First-principles data

Within transition-state theory on r²SCAN+rVV10, the reaction C6H15O3Si* + H2O → Si(nPr)(OMe)3 + OH* at a full inhibitor layer of trimethoxy(propyl)silane (bound by Si(nPr)(OMe)3 → SiC6H15O3* + ½ H2; 1.9 per nm²) on clean ruthenium (0001) surface (supercell area 1.57 nm², p_gas = 10 Pa) (remark: this method missed its lab check on layers' densities and losses; the loss may only thin the layer) is found to have a log10 of the net rate per site in s⁻¹, ignoring competing reactions (150 °C) of -5.7, a log10 of the net rate per site in s⁻¹, ignoring competing reactions (250 °C) of -4.5, a log10 of the net rate per site in s⁻¹, ignoring competing reactions (350 °C) of -3.8 and a log10 of the net rate per site in s⁻¹, ignoring competing reactions (450 °C) of -3.2.
Within transition-state theory on CCSD(T)//PBE0-D3(BJ), the gas-phase reaction AlMe2(StBu) → AlMe2(SH) + Me2C=CH2 (remark: not checked against measurements) is found to have a log10 of the high-pressure rate constant in s⁻¹ (200 °C) of -12.4, a log10 of the high-pressure rate constant in s⁻¹ (300 °C) of -7.7 and a log10 of the high-pressure rate constant in s⁻¹ (400 °C) of -4.5.
Within ωB97M-V/C-PCM//B3LYP-D4, the aqueous-phase Ge-Ge bond-breaking reaction of HF with Ge(SiH3)2(OH)-GeH3 (a model compound for SiGe) (1 M etchant, +3 explicit H2O, direct reaction, no adduct formed) (remark: this method missed its lab check) is found to have a Gibbs energy of the reactant complex relative to the separated reactants (25 °C) of 22.6 kJ/mol, a Gibbs energy of the transition state relative to the separated reactants (Ge-F forms, Ge-Ge breaks and 4 H transfers, 25 °C) of 144.3 kJ/mol and a Gibbs energy of the product complex relative to the separated reactants (25 °C) of 11.6 kJ/mol.
an isolated pair of neutral Ti and I atoms (lowest electronic state found, relative to the separate atoms) was studied in scalar-relativistic CCSD(T) (remark: not checked against measurements), where its interaction energy (0.9 Å apart) equals 269.5 eV, its interaction energy (1 Å apart) equals 182.3 eV, its interaction energy (1.1 Å apart) equals 122.1 eV, its interaction energy (1.2 Å apart) equals 81.60 eV, its interaction energy (1.3 Å apart) equals 55.69 eV and its interaction energy (1.4 Å apart) equals 37.67 eV.
An interstitial Fe atom in BN in F-43m, cubic (charge state +2, free-carrier scattering neglected) was studied in r²SCAN + T-matrix and Boltzmann transport (remark: this method missed its lab check on dopants that give free carriers; the defect's scattering is probably a little low; rough, as it's largely extrapolated to long waves; rough, as a distortion around the defect is nearly unstable), where its lattice thermal conductivity at 300 K (1e21 defects/cm³) equals 52.7 W/(m K).
Within r²SCAN+rVV10, the band of the symmetric N-C stretch of CH3 bonded to N (mixed with the rock of CH3 bonded to N; 2 modes per cell) at the reacting site before the step O-Hf(C5H5)(NMe2)2* → O-HfH(C5H5)(NMe2)* + MeN=CH2 (earlier: HfCp(NMe2)3 binds at O-H and loses NMe2 as HNMe2) on low-cristobalite SiO2(101) (single-silanol coverage: 4.9 nm⁻²) (simulation cell of 1.6 nm²) is found to have a mean length of the stretching bonds of 1.458 Å, a Cartesian force constant between the bond's two atoms (along the bond) of 19.3 eV/Å² and a share of the named motion in the band of 52 %.
As on N's site in Si2ON2 in Cmc21 was studied in r²SCAN with HSE06 band edges (remark: an unsure finite-size correction; the host's gap may be too narrow), where its transition level above valence band (+2/+1) equals 0.47 eV and its transition level below conduction band (+2/+1) equals 6.15 eV.
Within r2SCAN, amorphous InGaZnO4 of low density (4.75 g/cm³) (remark: a learned potential made the glass) is found to have a share of linked metal-oxygen polyhedra that share a corner of 82 %, a share of linked metal-oxygen polyhedra that share an edge of 18 % and a share of linked metal-oxygen polyhedra that share a face of 0 %.
the NH2⁺ + MoF + 2e⁻ fragmentation channel of gas-phase MoF(NH2) under electron impact was studied in CCSD(T)//ωB97X-D3(BJ) (remark: not checked against measurements), where its thermochemical threshold energy at 0 K equals 14.68 eV.
a single Ir adatom at an In-substituted B-type step of Ir(111), with every second edge atom replaced by In was studied in transition-state theory on PBEsol with r²SCAN+rVV10's prefactor (remark: the same calculation in r2SCAN+rVV10 missed its lab check on barriers; the adatom is metastable, as it's lower once it enters or rearranges the surface; the added element's arrangement is assumed), where its rate per path of descending the step by a hop (25 °C) equals 6.1e-07 s⁻¹, its rate per path of descending the step by a hop (100 °C) equals 0.0031 s⁻¹, its rate per path of descending the step by a hop (250 °C) equals 53 s⁻¹ and its rate per path of descending the step by a hop (400 °C) equals 12000 s⁻¹.
An interstitial H atom in monoclinic HfO2 in P2_1/c, monoclinic (net charge -1 e) was studied in PBEsol, where its distance from H to Hf (the 3rd nearest Hf) equals 2.37 Å and its stretching force constant between H and Hf (the 3rd nearest Hf) equals -1.3 eV/Å².
the gas-phase dissociation GeCl3(OiPr)⁺ → GeCl3⁺ + OiPr was studied in ωB97M-V//ωB97X-D3(BJ) (remark: not checked against measurements; the ion is at best metastable), where its dissociation energy at 0 K equals 2.32 eV.